Calculated properties

GGA-PBEsol predicts that an Al-for-Ni substitution (site 1 of 4) in Fe2 Ni2 Pt1 in P4mm (Al doping level: 12.5%) has a near-Fermi-level density of states (DOS, window half-width ≈ 0.4 eV) of 1.008 states/eV per atom, a spin polarisation in the vicinity of the Fermi level of -36.82 %, a total spin moment m$_s$ of the cell of 25.45 Bohr magnetons and a largest atomic spin magnetic moment of 2.668 Bohr magnetons.